Computed values

Crystal, Symmetry, Theory, Remark, E_f [eV per atom], observed
fluorite-type MgF2, Fm-3m, revTPSS, -, -3.39, "MgF2 (P42/mnm): formation enthalpy -263.5 kcal/mol, or -3.809 eV/atom (single crystal, 298 K)"
Nb2CO, "P-6m2, hexagonal", BLYP, doubtful: it includes the strain energy of another functional's geometry, -1.20, -
Ru2Ag2AlAs, P4mm, PET-OMAD-S (machine-learned potential), -, 0.03, -
CaSc2NbO6, R32, PBE, -, -2.92, -
Cr2AlC MAX phase, "P63/mmc, hexagonal", PBE, -, -0.21, -
RuNiGeSi, "Pmn21, orthorhombic", WC, doubtful: it includes the strain energy of another functional's geometry, -0.46, -
Sn6O (tin oxide), "P-31m, trigonal", PBEsol, -, -0.18, -
CuSiO3, "Pmn21, orthorhombic", PBE, -, -1.66, -
SrSnS3 (strontium tin sulfide), "P63mc, hexagonal", PBEsol+D3(BJ), doubtful: it includes the strain energy of another functional's geometry, -1.10, -
In2AlAs2Sb, "P3m1, trigonal", rSCAN, -, -0.33, -
Ti2TaMoSi4 (titanium tantalum molybdenum silicide), "Pmm2, orthorhombic", PBEsol, -, -0.46, -
InHF2, P4/mmm, SevenNet-0 (machine-learned potential), -, -1.48, -
cubic perovskite CsCdF3, Pm-3m, PBE, doubtful: it includes the strain energy of another functional's geometry, -2.42, -
Au2PbHfO4, P-3m1, PBEsol, -, -1.22, -
Li2Co2O3 (lithium cobalt oxide), "P43212, tetragonal", PBE+U, -, -1.63, -
Sr2BiTaO6 (strontium bismuth tantalum oxide), "P21/c, monoclinic", PBEsol, -, -2.53, -
GeBiInSe4, I-4m2, PBE, doubtful: it includes the strain energy of another functional's geometry, -0.25, -
Zn2FeSi (zinc iron silicide), "Fm-3m, cubic", PBE, not the ground state, 0.38, -
LaYAl2O6 (lanthanum yttrium aluminum oxide), "R32, rhombohedral", PBE, -, -3.30, -
HfSiC2, "P3m1, trigonal", r2SCAN, doubtful: it includes the strain energy of another functional's geometry, -0.22, -
SnWO5 (tin tungsten oxide), "Amm2, orthorhombic", LDA, -, -2.12, -
PdNi3, Cmmm, PBEsol, -, 0.06, -
corundum-type Tl2O3, -, PBEsol, doubtful: it includes the strain energy of another functional's geometry, -0.72, "Tl2O3 (C-M2O3 type, Ia-3): formation enthalpy -395 kJ/mol (298 K)"
ordered Hf1.5Zr0.5N, "Immm, orthorhombic", PBEsol, doubtful: it includes the strain energy of another functional's geometry, -1.39, -